x = 1.5 composition of a-SiOₓ modeled by Si44O66, reaction Si-Si + H2O → Si-OH + H-Si of one molecule with one Si-Si bond, at one 2.41 Å bond picked for a low transition state, with the attacked Si bonded to 2 O and 2 Si, and the leaving Si to 4 Si at angles of 97°, 118° and 121° to the bond by transition-state theory on r2SCAN+rVV10 (remark: not checked against measurements; the glass is a bond-switching model; no tunnelling or back reaction) → log10 prefactor (s⁻¹, incl. ZPE term, 25 °C) 14.6, log10 of the reaction rate constant k in s⁻¹ at 400 °C, starting from the molecular precursor state beside the bond 4.1, log10 of the number of reactions per bond per second at 400 °C when equilibrated with the gas at 1 bar -3.5, log10 prefactor (s⁻¹, incl. ZPE term, 400 °C) 13.2, log10 of the reaction rate constant k in s⁻¹ at 900 °C, starting from the molecular precursor state beside the bond 7.5, log10 of the number of reactions per bond per second at 900 °C when equilibrated with the gas at 1 bar 0.1
amorphous hydrogenated silicon carbide (a-SiC:H) containing 42 at.% hydrogen (Si40C44H60 model), reaction Si-CH3 + HF → Si-F + CH4 of one molecule with one Si-CH3 bond, single typical site, bond length 1.86 Å, first shell of target Si: 4 C, of leaving C: 3 H and 1 Si, angles to the bond at C: 107°, 113°, 114° by transition-state theory on r2SCAN+rVV10 (remark: not checked against measurements; the glass is a bond-switching model; other bonds change too; no tunnelling or back reaction) → log10 prefactor (s⁻¹, incl. ZPE term, 25 °C) 12.8, log10 of the reaction rate constant k in s⁻¹ at 400 °C, starting from the molecular precursor state beside the bond -0.1, log10 of the number of reactions per bond per second at 400 °C when equilibrated with the gas at 1 bar -6.7, log10 prefactor (s⁻¹, incl. ZPE term, 400 °C) 12.7, log10 of the reaction rate constant k in s⁻¹ at 900 °C, starting from the molecular precursor state beside the bond 5.3, log10 of the number of reactions per bond per second at 900 °C when equilibrated with the gas at 1 bar -1.4